Computed values

Compound; Symmetry; Theory; m_orb(Co) for M ∥ c [μ_B]; Orbital contribution to the Co magnetic moment with spins oriented along the a axis [μ_B]
intermetallic La3Co2Ni7; R-3m; r²SCAN+SOC; 0.126; 0.075